DFT results

[HSE06 hybrid DFT] Sc4AsBi3 [#65]: electronic DOS in a window of about ±0.4 eV centered on the Fermi energy = 0.141 states/eV per atom
[r2SCAN meta-GGA] AlZn4Sr2Ge3 [#115]: electronic DOS in a window of about ±0.4 eV centered on the Fermi energy = 0.210 states/eV per atom
[r2SCAN+SOC] TiTa2NbC4 [P4/mmm], neutral Nb-on-Ta antisite, 32-atom cell: electronic DOS in a window of about ±0.4 eV centered on the Fermi energy = 0.310 states/eV per atom
[r2SCAN+rVV10] L12 Pt3Co, manganese substituting for cobalt (Mn(Co)), 1-in-8 replacement: electronic DOS in a window of about ±0.4 eV centered on the Fermi energy = 0.770 states/eV per atom, spin polarization ratio near the Fermi energy = -14.82 %, total spin moment per cell = 24.7 μB, largest single-site spin moment (m_max) = 4.103 μB
[HSE06 hybrid DFT] RhYSb [#216], lutetium substituting for yttrium (Lu(Y)), 1-in-8 replacement: electronic DOS in a window of about ±0.4 eV centered on the Fermi energy = 0.693 states/eV per atom
[HISS] Ca2CuO3 [Immm]: electronic DOS in a window of about ±0.4 eV centered on the Fermi energy = 0.095 states/eV per atom
[r2SCAN+SOC] LaHf2Ir2 [I4/mmm], neutral La interstitial, 25-atom cell: electronic DOS in a window of about ±0.4 eV centered on the Fermi energy = 0.663 states/eV per atom
[r2SCAN+SOC] Cu7Rh [#225] (remark: doubtful: the k-mesh, or the interpolation on it, may be too coarse): electronic DOS in a window of about ±0.4 eV centered on the Fermi energy = 0.466 states/eV per atom
[HISS] GaIn2P2As [#164]: electronic DOS in a window of about ±0.4 eV centered on the Fermi energy = 0.346 states/eV per atom
[r2SCAN meta-GGA] Nb2BaNaO6 [#65], neutral niobium interstitial (Nb(i)), 30-atom supercell: electronic DOS in a window of about ±0.4 eV centered on the Fermi energy = 0.243 states/eV per atom
[DFT (PBEsol)] CrPd2Au [P4/mmm], Cu substituting for Au, 1 in 8: electronic DOS in a window of about ±0.4 eV centered on the Fermi energy = 0.891 states/eV per atom, spin polarization ratio near the Fermi energy = 75.72 %, total spin moment per cell = 26.25 μB, largest single-site spin moment (m_max) = 3.203 μB
[HSE06 hybrid DFT] Ti5Ge3 [#162], antimony substituting for germanium (Sb(Ge)), 1-in-18 replacement: electronic DOS in a window of about ±0.4 eV centered on the Fermi energy = 0.441 states/eV per atom
[HISS] Ti3CN2 [#63]: electronic DOS in a window of about ±0.4 eV centered on the Fermi energy = 0.273 states/eV per atom
[mBEEF] ordered Ta0.375Nb0.625P [#8]: electronic DOS in a window of about ±0.4 eV centered on the Fermi energy = 0.204 states/eV per atom
[HSE06 hybrid DFT] GaSr4Si3 [#25], germanium substituting for silicon (Ge(Si)) (site 1 of 3), 1-in-12 replacement: electronic DOS in a window of about ±0.4 eV centered on the Fermi energy = 0.256 states/eV per atom
[DFT (PBEsol)] Au2Mn [#62], neutral vacancy on the gold sublattice (V(Au)) (site 2 of 2), 24-atom supercell: electronic DOS in a window of about ±0.4 eV centered on the Fermi energy = 0.543 states/eV per atom, spin polarization ratio near the Fermi energy = -0.44 %, total spin moment per cell = 0.232 μB, largest single-site spin moment (m_max) = 4.011 μB